Calculated properties

Within DFT-r2SCAN, vacancy-mediated migration of titanium in cubic silver (space group #225) (on Ag's site, paired with a vacancy of Ag) is found to have a Bader atomic charge of titanium in the transition-state configuration of 1.28 e, a magnetic moment of Ti at the transition state of 1.57 Bohr magnetons, a relaxation volume at the saddle point of -2.7 Å3 and a minimum Ti-Ag distance at the transition state of 2.68 angstrom. an extra Ti atom in organosilicate glass (SiCOH) with two methyl groups to three Si (charge 0, mean over cells' lowest sites) was studied in DFT-r2SCAN (remark: the glass is a bond-switching model), where its Bader charge on the Ti atom equals 1.61 e and its total magnetization equals 1.5 Bohr magnetons. A surface Ti atom (bonded to 5 N, and to Si of the adsorbate; level with the adsorbate-free surface's top heavy atom) beside the adsorbed product of the step SiH2I2 → SiH2I* + I* on clean TiN(100) slab (coverage 0.86 per nm²) was studied in r2SCAN on r2SCAN+rVV10 geometries (remark: the program warned about the relaxation's electronic state; the product may have lower forms), where its Bader charge on Ti in the ground state equals 1.81 e and its final-state Bader charge of Ti, including the core-hole charge equals 1.42 e. an Ti atom inserted into amorphous ZrB$_2$ (relaxed from the largest voids, mean over sites) was studied in DFT-r2SCAN (remark: a learned potential made the glass), where its Bader charge of Ti at rest equals 1.13 e, its volume of the Bader basin of Ti at its resting site equals 10.6 Å3, its magnetic moment of Ti at its equilibrium site equals 0 Bohr magnetons and its shortest Ti–X distance (X = any atom), relaxed geometry equals 2.17 angstrom.